Ca7MgZn2 (I4/mmm) by r²SCAN → Zn 3d orbital occupancy per atom 10, band center ε_3d − EF of occupied Zn states -7.07 eV
Rb3LaP2S8 (P21) by r2SCAN+rVV10 → Rb 4p orbital occupancy per atom 6.0, Rb 4p-band center vs. VBM (occupied states) -10.23 eV, La 5d orbital occupancy per atom 1.7, La 4f orbital occupancy per atom 0.2, La 4f-band center vs. VBM (occupied states) -1.48 eV, P 3p orbital occupancy per atom 2.8
Y5Bi2Sb2 (Cmce) by r2SCAN+rVV10 → Y 4d orbital occupancy per atom 2.1, band center ε_4d − EF of occupied Y states -2.42 eV, Bi 6s orbital occupancy per atom 1.6, band center ε_6s − EF of occupied Bi states -11.37 eV, Bi 6p orbital occupancy per atom 3.8, band center ε_6p − EF of occupied Bi states -2.85 eV
AgBi2Se4 (C2/m) by r2SCAN+rVV10 → Ag 4d orbital occupancy per atom 9.7, band center ε_4d − EF of occupied Ag states -3.94 eV, Bi 6s orbital occupancy per atom 1.9, band center ε_6s − EF of occupied Bi states -10.40 eV, Bi 6p orbital occupancy per atom 2.4, Se 4p orbital occupancy per atom 4.5
Sr4PdZn (C2/c) by r²SCAN → Pd 4d orbital occupancy per atom 9.7, band center ε_4d − EF of occupied Pd states -2.70 eV, Zn 3d orbital occupancy per atom 10, band center ε_3d − EF of occupied Zn states -7.29 eV
Li2TlAsBr6 (R-3) by r2SCAN+rVV10 → Br 4p orbital occupancy per atom 5.4, Br 4p-band center vs. VBM (occupied states) -2.17 eV
RbPu4O12 (P-1) by r2SCAN+U → O 2p orbital occupancy per atom 4.4, O 2p-band center vs. VBM (occupied states) -3.13 eV
FrNaCdS2 (I-4m2) by r2SCAN+rVV10 → Cd 4d orbital occupancy per atom 10, Cd 4d-band center vs. VBM (occupied states) -7.60 eV, S 3p orbital occupancy per atom 5.3, S 3p-band center vs. VBM (occupied states) -1.14 eV
La2Pd3CuSi4 (P-4m2) by r²SCAN → Cu 3d orbital occupancy per atom 9.7, band center ε_3d − EF of occupied Cu states -3.26 eV, Si 3p orbital occupancy per atom 2.9, band center ε_3p − EF of occupied Si states -3.18 eV
HfPdPtGa (F-43m) by r²SCAN → Ga 4s orbital occupancy per atom 1.2, band center ε_4s − EF of occupied Ga states -7.38 eV, Ga 4p orbital occupancy per atom 2.5, band center ε_4p − EF of occupied Ga states -3.83 eV
C14H18N2O5 (P-1) by r2SCAN+rVV10 → C 2p orbital occupancy per atom 2.7, C 2p-band center vs. VBM (occupied states) -5.14 eV, H 1s orbital occupancy per atom 0.6, H 1s-band center vs. VBM (occupied states) -5.95 eV, O 2p orbital occupancy per atom 4.7, O 2p-band center vs. VBM (occupied states) -4.29 eV
C18H16FeNO3Re (P-1) by r2SCAN+rVV10 → N 2p orbital occupancy per atom 3.6, N 2p-band center vs. VBM (occupied states) -5.21 eV, H 1s orbital occupancy per atom 0.7, H 1s-band center vs. VBM (occupied states) -6.55 eV, Re 5d orbital occupancy per atom 4.0, Re 5d-band center vs. VBM (occupied states) -5.97 eV